We ran r²SCAN on a film, in (101) orientation, of tungsten disilicide (WSi$_2$) (about 9 Å thick, with As for the outermost Si) and found that its vacuum work function is 4.6 eV.

When the (100) surface of VMoNi4 (space group C2/m) (8.4 Å film) is calculated with GGA-PBE, the vacuum work function is 4.9 eV.

We ran GGA-PBE on a (001)-oriented surface of fcc titanium (18.3 Å film) and found that its vacuum work function is 3.8 eV. Experiment gives Ti (P63/mmc) a work function of 4.3 eV (approximate value).

We ran r²SCAN+rVV10 on a two-dimensional structure of NbMoSe$_4$ (niobium molybdenum selenide) (space group Cm) (1 layer) and found that its vacuum work function is 5.7 eV.